Calculated properties

FeRu$_2$(CO)$_{12}$(s), molecular crystal, space group Aea2, 4 formula units per primitive cell / rev-vdW-DF2 / lowest optical phonon frequency at q = 0 9 cm⁻¹